First-principles data

r2SCAN predicts that K3MoI6 (space group Fm-3m) has a direction-averaged hole mass m_h (harmonic mean) of 2.209 m_e and a maximum spin magnetic moment on a single atom of 2.341 μB. LDA predicts that VMoN2 (space group P-6m2) has a cell volume per atom of 9 Å3/atom. PBE gives HfN (space group P63/mmc) (initially P63/mmc) (remark: doubtful: it includes the strain energy of another functional's geometry) a heat of formation of -1.6 eV atom⁻¹. Measurements on HfN (cubic, Fm-3m) find a formation enthalpy of -88.24 kcal/mol. PW91 predicts that Mg2Zn4SSe5 (space group P3m1) has a calculated bandgap energy of 1.5 eV. PBE+D3(BJ) gives fluorite-type AuIn2 a heat of formation of -0.2 eV atom⁻¹. Experimentally, it has a formation enthalpy of -18 kcal/mol, or -0.26 eV/atom (298.15 K). r²SCAN+D3(BJ) gives an isolated sheet of AgBr an E_vac − E_CBM of 4.4 eV. r2SCAN predicts that PtNiGeSi (space group Pm) (biaxially strained by +2% in the (010) plane, cell otherwise fixed) has a DOS near E_F (about ±0.2 eV) of 0.362 states/eV per atom. MACE-MPA-0 (machine-learned potential) predicts that BaSrZr2O6 (space group Pmm2) ([001] axis strained uniaxially by -1.2%) has an E(ε) − E(0) of 1.448 meV/atom and a uniaxial stress (+ tensile, − compressive) of -2.651 GPa. PBE0@PBE gives InGa4P5 (space group Imm2) ([100] axis strained uniaxially by +3%) a calculated direct band gap of 2.425 eV. PBE predicts that Ni2InSb (space group Pmn21) ([100] axis strained uniaxially by +2%) has a largest Sb–ligand distance in the first coordination shell of 2.654 Å and an average transverse strain of -1.369 %. mBJ gives Zn2SSe (space group P3m1) (-1% equibiaxial strain in (0001)) a direction-averaged hole mass m_h (harmonic mean) of 0.586 m_e. PET-OMAD-S (machine-learned potential) gives Ag5CuSn2 (space group Pmm2) a softest optical mode frequency at q = 0 (negative if unstable) of 22.37 1/cm. r²SCAN+SOC predicts that Hf2CSi (space group Pmmn) has a DOS near E_F (about ±0.2 eV) of 0.218 states/eV per atom. PBE gives Fe3Cu5 (space group Pmm2) a ρ_calc of 8.381 g/cm^3, an average nearest-neighbour interatomic distance of 2.536 Å, a cell length a of 2.538 Å, a b of 7.242 Å, a cell length c of 5.230 Å and a Cu-site bond length averaged over the 12 nearest neighbours of 2.573 Å. LAK predicts that α-Fe ([001] axis strained uniaxially by +1.2%) has a net spin moment of 2.6 μ_B/atom. In the lab, unstrained Fe (Im-3m) shows a saturation moment per atom of 2.22 μB (from saturation magnetisation). PBE+D3(BJ) predicts that Ag3AuI4 (space group P3m1) has a cell volume per atom of 31 Å3/atom. PW91+SOC predicts that B19 TiPt (space group Pmma) has a DOS near E_F (about ±0.2 eV) of 1.065 states/eV per atom and an average v_F of 3.135 10⁵ m/s. LAK predicts that HgMg4Te5 (space group I-4) has a calculated direct band gap of 2.333 eV. LAK gives Ru4Co3Ni (space group P4/mmm) a DOS near E_F (about ±0.2 eV) of 0.764 states/eV per atom, a spin polarization near E_F of -41.66 % and a maximum spin magnetic moment on a single atom of 2.238 μB. PET-OMat-S (machine-learned potential) predicts that vacancy-ordered double perovskite Rb2PdI6 ([111] axis strained uniaxially by -1.5%) has an E(ε) − E(0) of 0.433 meV/atom and a uniaxial stress (+ tensile, − compressive) of -0.218 GPa. GW (G0W0 from PBE) gives Sr3GeSe (space group P3m1) a calculated direct band gap of 1.073 eV. PBEsol gives Ni2CuSn (space group P-6m2) a heat of formation of 0.1 eV atom⁻¹. PBEsol gives Tl3Br2I (space group P-6m2) ([0001] axis strained uniaxially by -0.5%) a cell length a of 4.541 Å, a cell length c of 12.30 Å, a ρ_calc of 6.801 g/cm^3, an average nearest-neighbour interatomic distance of 3.301 Å, a shortest Tl nearest-neighbour distance of 3.272 Å and a largest Tl–ligand distance in the first coordination shell of 3.422 Å. PBEsol predicts that MoCoGe (space group P-62m) (on the lattice of TiCoGe) has a DOS near E_F (about ±0.2 eV) of 1.130 states/eV per atom, a spin polarization near E_F of -15.36 % and a maximum spin magnetic moment on a single atom of 0.684 μB.